{"compound": "orthorhombic AgAsS", "space_group": "Pnma", "method": "GGA-PBE", "formation energy [eV per atom]": -0.08}